Calculated properties

Within TM, MgTi2C (R-3m) (remark: doubtful: it includes the strain energy of another functional's geometry) is found to have a formation energy of -0.53 eV/atom.